1. bare CoSi2(111), ending in a Si-Co-Si trilayer, surface Si atom (bonded to 3 Co and 2 Si, and to Al of the adsorbate; level with the adsorbate-free surface's top heavy atom; one of 3 alike) beside reacted AlEt3 (split into C2H5Al (on Co and Si) and 2 × C2H5 (on Si)), coverage 0.91 per nm²: r2SCAN+rVV10 (remark: other products may be lower) minimum bond distance r_min(Si–Co) 2.19 angstrom, longest Si–Co bond 2.27 angstrom, Si-Si bond length (min) 2.54 angstrom, longest Si–Si bond length 2.55 angstrom, interatomic distance of the Si-Al bond (substrate to adsorbate) 2.54 angstrom